First-principles data

LiCaN (Pnma)
functional: phonons at Γ and the response to a field (r2SCAN)
static permittivity entered in the AMSET transport calculation: 12.1
effective PO phonon energy ħω_PO: 64 meV

sulvanite-type Cu3TaSe4 (P-43m)
functional: phonons at Γ and the response to a field (r2SCAN+rVV10)
static permittivity entered in the AMSET transport calculation: 7.0
effective PO phonon energy ħω_PO: 32 meV

BaIn4Se7 (Pmn21)
functional: phonons at Γ and the response to a field (r2SCAN+rVV10)
static permittivity entered in the AMSET transport calculation: 15.1
effective PO phonon energy ħω_PO: 13 meV

Ca3Sn2O7 (Cmc21)
functional: phonons at Γ and the response to a field (r2SCAN)
static permittivity entered in the AMSET transport calculation: 13.5
effective PO phonon energy ħω_PO: 63 meV

hexagonal antiperovskite Ba3BiN
functional: phonons at Γ and the response to a field (r2SCAN)
static permittivity entered in the AMSET transport calculation: 34.5
effective PO phonon energy ħω_PO: 20 meV

Sr3Ga2P4 (C2/c), temperature: 600, bands: hse06, carriers: electrons, doping: 19
functional: phonons at Γ and the response to a field (r2SCAN+U)
static permittivity entered in the AMSET transport calculation: 16.4
effective PO phonon energy ħω_PO: 30 meV

Mg3TeSe2 (Cmc21), temperature: 600, bands: hse06, carriers: holes, doping: 19
functional: phonons at Γ and the response to a field (r2SCAN+rVV10)
static permittivity entered in the AMSET transport calculation: 7.0
effective PO phonon energy ħω_PO: 40 meV

ilmenite-type TiSnO3 (R-3)
functional: phonons at Γ and the response to a field (r2SCAN+rVV10)
static permittivity entered in the AMSET transport calculation: 22.8
effective PO phonon energy ħω_PO: 73 meV

BaTeS3 (Pnma)
functional: phonons at Γ and the response to a field (r2SCAN)
static permittivity entered in the AMSET transport calculation: 14.4
effective PO phonon energy ħω_PO: 18 meV

YNiSb (F-43m), temperature: 600, carriers: electrons, doping: 19
functional: phonons at Γ and the response to a field (r2SCAN+rVV10)
static permittivity entered in the AMSET transport calculation: 19.5
effective PO phonon energy ħω_PO: 26 meV

Ga4GeSb2Te (I-42m)
functional: phonons at Γ and the response to a field (r2SCAN+rVV10)
static permittivity entered in the AMSET transport calculation: 16.5
effective PO phonon energy ħω_PO: 24 meV

melilite-type Ba2ZnGe2O7
functional: phonons at Γ and the response to a field (r2SCAN)
static permittivity entered in the AMSET transport calculation: 9.0
effective PO phonon energy ħω_PO: 45 meV

AgCuMgSiTe4 (I-4)
functional: phonons at Γ and the response to a field (r2SCAN+rVV10)
static permittivity entered in the AMSET transport calculation: 10.4
effective PO phonon energy ħω_PO: 30 meV

AgPS (Pnma)
functional: phonons at Γ and the response to a field (r2SCAN+rVV10)
static permittivity entered in the AMSET transport calculation: 11.0
effective PO phonon energy ħω_PO: 18 meV

CaWO4 (I41/a)
functional: phonons at Γ and the response to a field (r2SCAN)
static permittivity entered in the AMSET transport calculation: 10.3
effective PO phonon energy ħω_PO: 56 meV

CaZn2As2 (P-3m1)
functional: phonons at Γ and the response to a field (r2SCAN)
static permittivity entered in the AMSET transport calculation: 18.9
effective PO phonon energy ħω_PO: 30 meV

CdGaSbTe (Pca21), temperature: 600, bands: hse06, carriers: holes, doping: 19
functional: phonons at Γ and the response to a field (r2SCAN+rVV10)
static permittivity entered in the AMSET transport calculation: 12.6
effective PO phonon energy ħω_PO: 22 meV

MgIn2N2 (R-3m)
functional: phonons at Γ and the response to a field (r2SCAN)
static permittivity entered in the AMSET transport calculation: 20.3
effective PO phonon energy ħω_PO: 62 meV

Cu2BeSiTe4 (I-4), temperature: 600, bands: hse06, carriers: holes, doping: 19
functional: phonons at Γ and the response to a field (r2SCAN+rVV10)
static permittivity entered in the AMSET transport calculation: 11.5
effective PO phonon energy ħω_PO: 38 meV

SbSiTe3 (R-3), temperature: 300, bands: hse06, carriers: holes, doping: 19
functional: phonons at Γ and the response to a field (r2SCAN+rVV10)
static permittivity entered in the AMSET transport calculation: 33.4
effective PO phonon energy ħω_PO: 17 meV

CuPt-ordered Ga0.5Al0.5As (R3m)
functional: phonons at Γ and the response to a field (r2SCAN+rVV10)
static permittivity entered in the AMSET transport calculation: 11.7
effective PO phonon energy ħω_PO: 41 meV

HgCd2S3 (Cc)
functional: phonons at Γ and the response to a field (r2SCAN+rVV10)
static permittivity entered in the AMSET transport calculation: 12.1
effective PO phonon energy ħω_PO: 26 meV

CuMg2InSe4 (I-42m), temperature: 600, bands: hse06, carriers: electrons, doping: 19
functional: phonons at Γ and the response to a field (r2SCAN+rVV10)
static permittivity entered in the AMSET transport calculation: 8.8
effective PO phonon energy ħω_PO: 32 meV

InSnTe3 (R-3), temperature: 900, bands: hse06, carriers: electrons, doping: 19
functional: phonons at Γ and the response to a field (r2SCAN+rVV10)
static permittivity entered in the AMSET transport calculation: 19.4
effective PO phonon energy ħω_PO: 16 meV

ordered Mg0.2Zn0.8Se (I-4), temperature: 600, bands: hse06, carriers: electrons, doping: 19
functional: phonons at Γ and the response to a field (r2SCAN)
static permittivity entered in the AMSET transport calculation: 8.9
effective PO phonon energy ħω_PO: 32 meV

ordered AlSb0.5As0.5 (I-42d)
functional: phonons at Γ and the response to a field (r2SCAN+rVV10)
static permittivity entered in the AMSET transport calculation: 11.0
effective PO phonon energy ħω_PO: 45 meV

Ba3Sn2 (P43212)
functional: phonons at Γ and the response to a field (r2SCAN+rVV10)
static permittivity entered in the AMSET transport calculation: 27.2
effective PO phonon energy ħω_PO: 12 meV

stishovite (silicon dioxide) (P42/mnm)
functional: phonons at Γ and the response to a field (r2SCAN)
static permittivity entered in the AMSET transport calculation: 10.6
effective PO phonon energy ħω_PO: 120 meV

Cu2MgBr4 (I-42m)
functional: phonons at Γ and the response to a field (r2SCAN)
static permittivity entered in the AMSET transport calculation: 5.6
effective PO phonon energy ħω_PO: 22 meV

NbSe2Cl2 (P-1)
functional: phonons at Γ and the response to a field (r2SCAN+rVV10)
static permittivity entered in the AMSET transport calculation: 7.0
effective PO phonon energy ħω_PO: 31 meV

PbLu2Te4 (P2/m), temperature: 600, carriers: electrons, doping: 19
functional: phonons at Γ and the response to a field (r2SCAN+rVV10)
static permittivity entered in the AMSET transport calculation: 26.0
effective PO phonon energy ħω_PO: 15 meV

LiCaAs (Pnma)
functional: phonons at Γ and the response to a field (r2SCAN)
static permittivity entered in the AMSET transport calculation: 16.5
effective PO phonon energy ħω_PO: 31 meV